Calculated properties

MnHg3Se4 in P-42m by r²SCAN+rVV10 -> magnetic moment 0.00 μB/atom
Ti₂S₂SeTe in P3m1, #156 by rVV10 -> density of states N(E) averaged over approximately EF ± 0.2 eV 0.454 states/eV per atom